First-principles data

| formula | symmetry | case | functional | computed direct gap E$_g$,dir [eV] |
|---|---|---|---|---|
| PbAl$_2$HfO$_6$ | Imm2 | -1% (010) biaxial strain | SCAN | 3.832 |
| MgZnSSe | P3m1 | on the lattice of CdZnSSe | HSE06@PBE | 2.581 |
| InAl$_2$P$_3$ | Pmm2 | uniaxial strain ∥ [010]: +3%, transverse dimensions constant | PBE | 1.458 |
| Sr$_2$TiPbO$_6$ | P4/mmm | - | PBEsol | 0.749 |